Calculated properties

[r²SCAN-D4//ωB97X-D3(BJ)] the gas-phase ion-pair formation e⁻ + Ta(tBu)Cl4 → Ta(tBu)Cl3⁺ (rearranged) + Cl⁻ + e⁻ (remark: not checked against measurements): thermochemical threshold at 0 K = 6.56 eV
[PBE0-D3(BJ)] the gas-phase reaction SnH3(SiH3) → SnH2 + SiH4 (remark: not checked against measurements): enthalpy change of the reaction at 298 K = 111.8 kJ/mol, ΔS of reaction at T = 298 K and p = 1 bar = 129 J/(mol K)